Calculated properties

formula	symmetry	theory	elastic constant C33 [GPa]	elastic constant C44 [GPa]
NaNbSe2	P63/mmc, #194	DFT-PBE	100.2	32.32